Crystal, Space group, Case, Method, Remark, Result
Cs2TlCl5, I4mm, "neutral Tl vacancy, 32-atom cell", HSE06, doubtful, theoretical largest Eg near the Fermi energy 1.548 eV
Mg4CdZn3O8, "P1, #1", "neutral magnesium vacancy (site 1 of 4), 32-atom simulation cell", HSE06, -, theoretical largest Eg near the Fermi energy 1.425 eV; theoretical ε(lowest unoccupied) − ε(highest occupied) 0.826 eV; net spin magnetic moment per cell 2 μ_B; maximum local spin moment 0.442 μ_B
Na2InBiI6, "R3, #146", -, LDA, -, theoretical largest Eg near the Fermi energy 1.581 eV; theoretical ε(lowest unoccupied) − ε(highest occupied) 1.581 eV
Bi3InO6, "R-3, #148", "zinc incorporated on the indium sublattice (site 2 of 2), 1 in every 4 substituted", HISS, -, theoretical largest Eg near the Fermi energy 3.417 eV; theoretical ε(lowest unoccupied) − ε(highest occupied) 0.000 eV; net spin magnetic moment per cell 1 μ_B; maximum local spin moment 0.094 μ_B